formula, case, theory, remark, result
Ir(acac)3 on Ir(211) precovered with 4.4 × 10¹⁴ Al atoms/cm², "1.82 nm² cell, acac: acetylacetonate", rev-vdW-DF2, -, net Bader charge of the adsorbate -1.49 e; Δφ on adsorption -1.10 eV; harmonic ν_max of the adsorbate 3110 cm⁻¹
"O2 adsorbed on bare tetragonal SrTiO3(001), SrO-ended", "coverage 0.83 per nm², intact", r2SCAN+rVV10, the real surface's reconstruction is left out, net Bader charge of the adsorbate -0.16 e; adsorbate-induced shift of the vacuum level 0.22 eV; size of the Hirshfeld-partitioned spin moment on the adsorbed species 1.80 Bohr magnetons
"InMe3 adsorbed on AlN(0001), with OH on three in four of the top Al atoms and H2O on the rest", "undissociated, 1.00 molecules/nm²", r2SCAN+rVV10, "the slab has an unscreened polarization field; the surface is metastable, as it has a lower form; a bond of the surface opens", net Bader charge of the adsorbate -0.03 e; adsorbate-induced shift of the vacuum level 0.54 eV
O-precovered Ru(10-15) (8.9 O per nm²) with adsorbed RuO(CH2CHCHCH2), A = 1.35 nm², rev-vdW-DF2, "the layer rearranges into a higher form than its reference, and a lower one may exist; the search may have missed a lower arrangement of the layer", net Bader charge of the adsorbate -0.40 e; Δφ on adsorption -0.74 eV; harmonic ν_max of the adsorbate 3126 cm⁻¹
PtF6 adsorbed on Si-terminated PtSi(011) (axes b < a < c) precovered with 3.8 CH3 per nm², A = 1.58 nm², rev-vdW-DF2, an adsorbed state may be short-lived; it may split as it lands, net Bader charge of the adsorbate -1.95 e; Δφ on adsorption 1.49 eV; harmonic ν_max of the adsorbate 601 cm⁻¹
AlClI on Al-terminated Ni2Al3(10-11), -, rev-vdW-DF2, -, net Bader charge of the adsorbate -0.79 e; ΔΦ_ads at an area of 1.21 nm² per adsorbate 0.84 eV; harmonic ν_max of the adsorbate 497 cm⁻¹
"BCl3 adsorbed on hydroxylated α-Al2O3(1-102), with 4.1 terminal OH and 4.1 bridging OH per nm²", "coverage 0.82 per nm², intact", r2SCAN+rVV10, -, net Bader charge of the adsorbate -0.02 e; adsorbate-induced shift of the vacuum level 0.69 eV
SiH2Cl adsorbed on Si-terminated CoSi2(111) precovered with 2.7 Me-amd per nm², "1.49 nm² cell, Me-amd: N,N'-dimethylacetamidinate", rev-vdW-DF2, the layer has a lower arrangement that the search missed, net Bader charge of the adsorbate -0.26 e; Δφ on adsorption 0.51 eV; harmonic ν_max of the adsorbate 2112 cm⁻¹
"Si2H6 on F-covered, Si-terminated TiSi2(111) (C54 phase, F coverage 15.4 nm⁻²)", A = 1.36 nm², rev-vdW-DF2, the surface itself rearranges; the layer rearranges into a lower form than its reference; it may split as it lands; the layer has a lower arrangement that the search missed; may include a further rebuilding of the surface, net Bader charge of the adsorbate 0.04 e; Δφ on adsorption -0.09 eV; harmonic ν_max of the adsorbate 2173 cm⁻¹
Ta(NtBu)(NEt2)3 adsorbed on bare Pd(111), "undissociated, 0.61 molecules/nm²", r2SCAN+rVV10, -, net Bader charge of the adsorbate 0.43 e; ΔΦ -1.49 eV
I-precovered Mo(110) (5.3 I per nm²) with adsorbed CH3OH, A = 1.12 nm², rev-vdW-DF2, "the layer rearranges into a higher form than its reference, and a lower one may exist", net Bader charge of the adsorbate -0.02 e; Δφ on adsorption -0.38 eV; harmonic ν_max of the adsorbate 3493 cm⁻¹
Si(CH3)2 on the (111) surface of platinum, -, rev-vdW-DF2, -, net Bader charge of the adsorbate 1.09 e; ΔΦ_ads at an area of 1.29 nm² per adsorbate -0.66 eV; harmonic ν_max of the adsorbate 3001 cm⁻¹
"Al(C2H5)(CH3) adsorbed on the ZrAl3(110) surface, D0₂₃ structure, Al-terminated", -, rev-vdW-DF2, "some starts fell apart, so it may be short-lived", net Bader charge of the adsorbate -0.13 e; ΔΦ_ads at an area of 1.47 nm² per adsorbate 0.10 eV; harmonic ν_max of the adsorbate 2995 cm⁻¹
"SiMe3(NMe2) adsorbed on GaN(10-10), with one OH on each top Ga and one H on each top N", "undissociated, 1.01 molecules/nm²", r2SCAN+rVV10, -, net Bader charge of the adsorbate 0.05 e; adsorbate-induced shift of the vacuum level -0.46 eV
Ni(EtCp)2 adsorbed on Ni/Si-terminated NiSi(111) precovered with 2.6 N(CH3)2 per nm², A = 1.54 nm², rev-vdW-DF2, -, net Bader charge of the adsorbate -1.04 e; Δφ on adsorption 0.01 eV; harmonic ν_max of the adsorbate 3143 cm⁻¹
SiH3Cl adsorbate on the silicon-terminated (110) face of Mo3Si already covered by 8.9 additional silicon atoms per square nanometer, A = 1.35 nm², rev-vdW-DF2, -, net Bader charge of the adsorbate -0.04 e; Δφ on adsorption -0.06 eV; harmonic ν_max of the adsorbate 2191 cm⁻¹
"adsorbed WOF on tetragonal WSi2(112) (Si termination, 9.6 O/nm² preadsorbed)", A = 1.24 nm², rev-vdW-DF2, "the surface itself rearranges; the layer rearranges into a higher form than its reference, and a lower one may exist; the layer has a lower arrangement that the search missed; the search may have missed a lower arrangement of the layer; may include a further rebuilding of the surface", net Bader charge of the adsorbate -0.52 e; Δφ on adsorption 0.26 eV; harmonic ν_max of the adsorbate 705 cm⁻¹
CH3 adsorbed on Al-terminated γ-TiAl(110) precovered with 3.7 CH3CH(CH3)O per nm², A = 1.37 nm², rev-vdW-DF2, the search may have missed a lower arrangement of the layer, net Bader charge of the adsorbate -0.76 e; Δφ on adsorption 0.19 eV; harmonic ν_max of the adsorbate 2997 cm⁻¹
PH3 adsorbed on Si(111) with monolayer OH termination of the top Si atoms, "undissociated, 0.87 molecules/nm²", r2SCAN+rVV10, an idealized termination, net Bader charge of the adsorbate 0.05 e; adsorbate-induced shift of the vacuum level -0.09 eV
Hf(HCl)Cp2(NH)Cl adsorbed on Hf/N-terminated HfN(100), -, rev-vdW-DF2, "an adsorbate's ring lies on the surface, and has nearly left its metal", net Bader charge of the adsorbate -2.05 e; ΔΦ_ads at an area of 1.54 nm² per adsorbate 0.08 eV; harmonic ν_max of the adsorbate 3412 cm⁻¹
CH2C(O)CHCC on the mixed aluminum/ruthenium-terminated RuAl (110) surface, -, rev-vdW-DF2, -, net Bader charge of the adsorbate -1.99 e; ΔΦ_ads at an area of 1.01 nm² per adsorbate -0.29 eV; harmonic ν_max of the adsorbate 3096 cm⁻¹